Calculated properties

orthorhombic ZnGeN2 (Pna21)
functional: GLLB-SC
calculated bandgap energy: 3.1 eV
observed: band gap = 3.4 eV (photoluminescence)

TaSe2H (Cm)
functional: HSE06+D3
calculated bandgap energy: 2.4 eV

Sr2Sc4S5O3 (Amm2)
functional: PBEsol
calculated bandgap energy: 1.1 eV

RhPt8Pd2 (C2/m), (001) slab, thickness t = 17.8 Å
functional: HSE06
calculated bandgap energy: 0.0 eV

Mg2Cr2O7, (110) film, about 15 Å thick (on the ordered crystal's own axes), with Se for the outermost O
functional: HISS
calculated bandgap energy: 1.5 eV

Nb5IrRh4 (P4/mmm), (110) surface, 4.0 Å film
functional: GAM
calculated bandgap energy: 0.0 eV

Hf3PTe3 (P21/m), (010) slab, thickness t = 9.6 Å
functional: vdW-DF-cx
calculated bandgap energy: 0.0 eV

CuAsO2 (P-1), two-dimensional (2D) nanosheet, 3-layer-thick film
functional: HSE06+D3(BJ)
calculated bandgap energy: 2.6 eV

TaWMo (I4mm), (100) slab, thickness t = 12.7 Å
functional: HISS+SOC
calculated bandgap energy: 0.0 eV

CsLiCuAgBr4 (C2)
functional: LDA
calculated bandgap energy: 2.1 eV

Ta3NbNi16Al4 (P-43m)
functional: HSE06
calculated bandgap energy: 0.0 eV

Ca4Zn4As3PH4 (Cm)
functional: HSE06
calculated bandgap energy: 1.7 eV

Cs2CrF6, (110) slab, roughly 13 angstroms thick
functional: PBEsol
calculated bandgap energy: 0.0 eV

FeIn2Se4 (I-42m), (101) slab, thickness t = 10.3 Å
functional: LDA
calculated bandgap energy: 0.0 eV

Ta4CrMn (P4/mmm)
functional: r2SCAN
calculated bandgap energy: 0.0 eV

Bi2SSe2 (Pnma), (010) slab, thickness t = 4.1 Å
functional: HSE06
calculated bandgap energy: 2.2 eV

D03 Fe3Ge, (110) slab, thickness t = 8.0 Å
functional: PBEsol+SOC
calculated bandgap energy: 0.0 eV

Ba4TeSeH4 (Cmmm)
functional: PBE0
calculated bandgap energy: 3.4 eV

AgCu9 (C2/m), (010) slab, thickness t = 3.6 Å
functional: HSE06
calculated bandgap energy: 0.0 eV

In2AlN3 (P-3m1)
functional: HSE06
calculated bandgap energy: 2.3 eV

Ge5S2Se2Te (Cm), (010) slab, thickness t = 5.9 Å
functional: HISS+SOC
calculated bandgap energy: 1.0 eV

KNa2Au3As2 (R-3m)
functional: LDA
calculated bandgap energy: 0.0 eV

SrMgAg (Pnma), (001) slab, thickness t = 8.8 Å
functional: HSE06
calculated bandgap energy: 0.0 eV

ScSbSe (P4/nmm), (110) slab, thickness t = 8.0 Å
functional: HSE06
calculated bandgap energy: 0.0 eV